First-principles data

* C7H16AgB11N4 (P-1): r2SCAN+rVV10 E_hull 442 meV/atom, cohesive energy E_c 4.70 eV per atom, ρ 1.65 g/cc
* Y4Cu3Ag (Pmmm): r²SCAN real dielectric function ε_1(633 nm) -3.1, Im(ε) at 633 nm 5.7
* Mg7Bi (P-6m2): r²SCAN PDOS(E_F) of bismuth 6s orbitals per eV per atom of Bi 0.013, PDOS(E_F) of bismuth 6p orbitals per eV per atom of Bi 0.30
* Sc6As2PS3 (C2/m): r²SCAN imaginary dielectric function ε_2 (interband only) at 0.5 eV 11, imaginary dielectric function ε_2 (interband only) at 0.75 eV 3.7, imaginary dielectric function ε_2 (interband only) at 1 eV 1.8, imaginary dielectric function ε_2 (interband only) at 1.25 eV 1.3, imaginary dielectric function ε_2 (interband only) at 1.5 eV 2.1, imaginary dielectric function ε_2 (interband only) at 2 eV 4.7
* Rh4AgIn5 (P4/mmm): r²SCAN EFG tensor eigenvalue V_zz for Ag 2.99 ×10²¹ V/m², electric field gradient asymmetry η at the silver nucleus 0.00
* La2PtCuSi4 (Amm2): r²SCAN density of states at the Fermi energy including spin-orbit interaction 0.24 per eV per atom, cohesive energy E_c including the spin-orbit interaction 5.29 eV per atom
* ThMn12 (I-4m2): r²SCAN EFG tensor eigenvalue V_zz for Th 14.9 ×10²¹ V/m², electric field gradient asymmetry η at the thorium nucleus 0.00, Th quadrupolar coupling constant C_Q (absolute value) 1118 MHz, position of the highest-frequency peak in the thorium NQR spectrum 335 MHz
* Pd2TiSb (P4/mmm): r²SCAN avg. Bader charge (Pd) -0.62 e, avg. Bader charge (Ti) 1.44 e, avg. Bader charge (Sb) -0.19 e